DFT results

Calculations on cubic Cd1 Cu2 Zr1 (Fm3̄m, no. 225) with r²SCAN yield a volume of 16.0 Å³ per atom. With r²SCAN, we obtain for orthorhombic vanadium(II) oxide (VO) (Pmmn, no. 59) a largest atomic moment of 2.05 μB, a magnetisation of 0.00 T and a lead of parallel spins over the best other order of -455 meV per magnetic atom. Calculations on TiSnS3 (P21/c) with r²SCAN+rVV10 yield a net moment of 0.00 μB per atom. Calculations on CsCoFeO4 (I-4) with r²SCAN yield an energy of formation of -1.52 eV per atom. With r²SCAN, we obtain for RhNbO4 (Imma) an energy of formation of -2.05 eV per atom. Calculations on NiCo2S2 (C2) with r²SCAN yield a density of 6.04 g/cm³, a cohesive energy of 4.26 eV/atom and a states at Fermi level of 0.554 per eV per atom. With HSE, we obtain for monoclinic Fe2 Na2 Ni1 O5 (P2₁/m, no. 11) a band gap by HSE06 of 2.78 eV. Calculations on monoclinic Cl1 Ir1 Te1 (P2/m, no. 10) with r²SCAN+rVV10 yield a net moment of 0.00 μB per atom. Calculations on monoclinic Ag3 C6 Cd1 K1 N6 (C2, no. 5) with r²SCAN yield a volume of 20.2 Å³ per atom. Calculations on KTi2F7 (Amm2) with r²SCAN+U yield a net moment of 0.00 μB per atom. Calculations on tetragonal Ba1 Bi2 Mg1 Mn1 (I4̄m2, no. 119) with r²SCAN with spin-orbit coupling, self-consistent yield a self-consistent anisotropy constant K in r2SCAN of 0.38 MJ/m³ and a self-consistent anisotropy energy per magnetic atom in r2SCAN of 0.371 meV. With GGA-PBE, we obtain for GaCrSe3 (C2/m) a density of 5.34 g/cm³, an energy above competing phases of 83 meV/atom and a cohesive energy of 3.42 eV/atom.